Simulation summary

tetragonal Sr4P2O(101) with a monoclinic Ta2O5(100) overlayer by r2SCAN+rVV10 with HSE06 band edges => VBO (Ta2O5 − Sr4P2O) -3.89 eV, CBO (Ta2O5 − Sr4P2O) -1.11 eV